Simulation summary

With PET-OMat-S (machine-learned potential), we obtain for a (110)-oriented surface of rock-salt AlN (film 5.7 angstroms in thickness) a γ_surf of 2.9 J/m^2. With CHGNet 0.3.0 (machine-learned potential), we obtain for the (001) surface of rock-salt InN (space group Fm-3m) (11.6 Å film) a γ_surf of 0.2 J/m^2. Calculations on a (100)-oriented surface of RbMoRuAs2 (space group I-4m2) (film 5.8 angstroms in thickness) with PBE yield a γ_surf of 1.1 J/m^2. Calculations on the (10-10) surface of NiAs-type MnSb (space group P63/mmc) (3.5 Å film) with PET-OMat-S (machine-learned potential) yield a γ_surf of 0.8 J/m^2. Calculations on a (001)-oriented surface of NaCl-type SrS (film 14.9 angstroms in thickness) with r²SCAN (remark: doubtful: it includes the strain energy of another functional's geometry) yield a γ_surf of 0.4 J/m^2. Calculations on a (110)-oriented surface of thortveitite-type Cd2V2O7 (film 5.4 angstroms in thickness) with PET-OMat-S (machine-learned potential) yield a γ_surf of 0.4 J/m^2. With PBE, we obtain for the (010) surface of alpha-PbO2-type SnO2 (space group Pbcn) (8.7 Å film) a γ_surf of 1.3 J/m^2. Calculations on a (11-20)-oriented surface of wurtzite BeO (space group P6_3mc) (film 10.8 angstroms in thickness) with PBEsol yield a γ_surf of 1.6 J/m^2. Calculations on a (010)-oriented surface of marcasite-type RuAs2 (space group Pnnm) (film 12.3 angstroms in thickness) with r²SCAN yield a γ_surf of 1.4 J/m^2. With PBEsol, we obtain for the (110) surface of zinc-blende BP (space group F-43m) (16.0 Å film) a γ_surf of 2.2 J/m^2. With PET-OMat-S+D3(BJ) (machine-learned potential), we obtain for a (100)-oriented surface of ordered Cd0.2Zn0.8Se (space group I-4m2) (film 8.1 angstroms in thickness) a γ_surf of 0.5 J/m^2. In the lab, Fe (Im-3m) shows a mean surface energy of 2.1 J/m² (generally measured just below the melting point). Calculations on a (111)-oriented surface of alpha-Fe (film 4.8 angstroms in thickness) with EAM (force field) yield a γ_surf of 2.6 J/m^2. Calculations on a (001)-oriented surface of BaNi2As2 (space group C2/m) (film 11.7 angstroms in thickness) with MACE-MPA-0 (machine-learned potential) yield a γ_surf of 0.6 J/m^2. With MACE-MPA-0 (machine-learned potential), we obtain for a (11-20)-oriented surface of Al4BiAs2Sb (space group R3m) (film 10.7 angstroms in thickness) a γ_surf of 0.5 J/m^2. Calculations on a (11-20)-oriented surface of SnGeSTe (space group R3m) (film 8.3 angstroms in thickness) with LDA (remark: doubtful: it includes the strain energy of another functional's geometry) yield a γ_surf of 0.4 J/m^2. Calculations on a (11-20)-oriented surface of ordered In0.5Ga0.5P (space group R-3m) (film 5.7 angstroms in thickness) with PBE yield a γ_surf of 0.7 J/m^2. Calculations on a (110)-oriented surface of tetragonal WB (film 4.4 angstroms in thickness) with PBE yield a γ_surf of 2.4 J/m^2. With PET-OMat-S+D3(BJ) (machine-learned potential), we obtain for a (001)-oriented surface of SiS2 (space group Pa-3) (film 8.5 angstroms in thickness) (remark: doubtful: the cells may differ in a second way, such as a distortion that only some of them made, so their differences needn't come from the stated change) a γ_surf of -0.7 J/m^2. Calculations on a (110)-oriented surface of ordered Hf0.5Zr0.5N (space group P4/mmm) (film 9.0 angstroms in thickness) with PBE (remark: doubtful: it includes the strain energy of another functional's geometry) yield a γ_surf of 1.5 J/m^2. With PBEsol, we obtain for a (11-20)-oriented surface of AgCuAl2 (space group R3m) (film 8.6 angstroms in thickness) (remark: doubtful: it includes the strain energy of another functional's geometry) a γ_surf of 1.3 J/m^2. With EAM (force field), we obtain for a (010)-oriented surface of ordered W0.8Mo0.2 (space group Fmmm) (film 4.5 angstroms in thickness) a γ_surf of 2.5 J/m^2. With PBEsol, we obtain for a (111)-oriented surface of L12 PtNi3 (film 8.4 angstroms in thickness) (remark: doubtful: it includes the strain energy of another functional's geometry) a γ_surf of 2.1 J/m^2. Calculations on a (10-10)-oriented surface of TiSiC2 (space group P6_3mc) (film 5.6 angstroms in thickness) with PBE yield a γ_surf of 1.8 J/m^2. With PBE, we obtain for a (010)-oriented surface of WMoGe2Si2 (space group Amm2) (film 7.0 angstroms in thickness) a γ_surf of 1.9 J/m^2.